DFT results

Crystal; Symmetry; Case; Method; Result
PdV₅; Cmmm; at 1.5 GPa; rev-vdW-DF2; DOS within ~0.2 eV of EF 0.918 states/eV per atom
TiZn2Si; P4/mmm; -2% biaxial strain in the (001) plane; DFT (LDA); atomic volume 13.0 Å³/atom
Ga3GeSe2; Immm; -; DFT-PBEsol; calculated band gap Eg 0.00 eV
AlGa₂YN₄; Pm; -; DFT-PBEsol; formation energy per atom -0.97 eV per atom